DFT results

compound	symmetry	functional	result
Na4LiCoF8	Cmmm	HSE06	calculated direct gap Eg^dir 4.11 eV
Cr2PdO6	#58	HSE06	calculated direct gap Eg^dir 2.15 eV
CuNi2P2O8	#2	r²SCAN+U	calculated direct gap Eg^dir 2.42 eV
TiAgLaO4	#129	GW (G0W0@r²SCAN)	calculated direct gap Eg^dir 3.38 eV; QP weight at the VBM 0.75; quasiparticle residue at the bottom of the conduction band 0.81; calculated fundamental gap including spin–orbit effects 3.07 eV; calculated min. direct gap (incl. SOC) 3.36 eV
C14H12ClNO2	#2	HSE06	calculated direct gap Eg^dir 3.31 eV; calculated fundamental gap including spin–orbit effects 3.29 eV
PuNaO4	#14	HSE06	calculated direct gap Eg^dir 3.28 eV
RuKAsO6	#149	HSE06	calculated direct gap Eg^dir 1.62 eV; calculated fundamental gap including spin–orbit effects 1.53 eV
SnRuCoV	#216	HSE06	calculated direct gap Eg^dir 0.70 eV